## gamma-Zn3P2O8, +3% shear strain between [001] and [010]
GGA-PBEsol results
strain energy: 1.053 meV/atom
shear stress σs: 0.967 GPa

## Al2AsPO8 (P222)
SevenNet-l3i5+D3(BJ) (machine-learned potential) results
remark: without LO-TO splitting
highest-frequency Γ mode without LO–TO splitting: 1057 1/cm